Simulation summary

V3Zn in Cmmm by DFT (r2SCAN) => mean atomic volume 13.3 Å3/atom
NaOSbSr2 in P4/mmm by TASK => direction-averaged hole mass mh (harmonic mean) 0.250 m₀
NiTaTi2 in P4/mmm, at the lattice parameters of Ti2MoNi by rVV10 => mean density of states in a window of roughly ±0.2 eV centred on EF 1.197 states/eV per atom, average electron speed at the Fermi level 3.245 10⁵ m/s
S3SeSn2 in R-3m by r2SCAN+rVV10 => mass density 4.717 g/cc, average distance from each atom to its closest neighbor 2.596 Å, length of lattice vector a 7.402 Å, cell length c 18.37 Å, Se–neighbour distance averaged over the 3 closest atoms 2.680 Å, S–neighbour distance averaged over the 3 closest atoms 2.581 Å
3R-TaSe2 in R3m, +3% shear strain between [1-100] and [11-20] by rVV10 => mean density of states in a window of roughly ±0.2 eV centred on EF 0.842 states/eV per atom, average electron speed at the Fermi level 2.517 10⁵ m/s, strain energy 3.230 meV/atom, shearing stress 1.475 GPa
BaRu2P2 in Fmmm by HSE12+SOC => theoretical electronic band gap 0.00 eV
AgScSe2 in P-42_1m by DFT (r2SCAN) => mean atomic volume 21.9 Å3/atom
HfIn6Sc4Ti in I4/mmm, biaxially strained by +1.5% in the (001) plane by hybrid DFT (HSE06) => magnetization M 0.07 μB/atom
S2SbTe in P1, at the lattice parameters of AsTeS2 by rVV10 => average distance from each atom to its closest neighbor 2.492 Å, mean Sb-site bond distance (CN = 3) 2.533 Å
Cu2GeP4Sn in I-4 by DFT (PBEsol) => bulk elastic modulus 88 GPa
BaBiIO2 in Cmcm by MS1 (remark: doubtful: it includes the strain energy of another functional's geometry) => ΔEf -1.92 eV/atom
KO2Tl in P-3m1 by DFT (PBEsol) => mean atomic volume 15.8 Å3/atom
Ag3VTe4 in P-43m, -2% biaxial strain in the (110) plane by DFT (PBEsol) => strain energy 2.544 meV/atom, mean in-plane stress σ∥ (positive = tensile) -0.661 GPa
CLaN2O2Sc in P3m1 by SevenNet-l3i5 (machine-learned potential) => bulk elastic modulus 115 GPa
AlB2-type B2Nb in P6/mmm by HISS => mean atomic volume 9.0 Å3/atom
PbSi7 in Cmm2 by SCAN => mean density of states in a window of roughly ±0.2 eV centred on EF 0.067 states/eV per atom
AlGa3O4 in C2 by DFT (r2SCAN) (remark: without LO-TO splitting) => highest-frequency Γ mode without LO–TO splitting 697 1/cm
IrTa3 in Pm-3n by DFT (LDA) => mean density of states in a window of roughly ±0.2 eV centred on EF 0.457 states/eV per atom
Pb2Se4SnZn in Pm by DFT (PBEsol) => ΔEf -0.41 eV/atom
AgBiCu2 in Pmmn by DFT (r2SCAN) => mean density of states in a window of roughly ±0.2 eV centred on EF 0.293 states/eV per atom
Al3AsGaSb3 in Pmm2 by hybrid DFT (HSE06) => theoretical Eg^dir 1.232 eV
ZnHg3Se4 in Amm2 by DFT (r2SCAN) => mass density 7.362 g/cc, average distance from each atom to its closest neighbor 2.569 Å, length of lattice vector a 4.262 Å, lattice constant b 8.564 Å, cell length c 12.15 Å, mean Se-site bond distance (CN = 4) 2.624 Å
trigonal Mg3Sb2, ε_[0001] = +1%, uniaxial by DFT (PBEsol) => strain energy 0.568 meV/atom, uniaxial stress (tension positive) 0.716 GPa
S8TaV2W in Pmm2, biaxially strained by +1.6% in the (010) plane by r2SCAN+D3(BJ) (remark: without LO-TO splitting) => highest-frequency Γ mode without LO–TO splitting 410 1/cm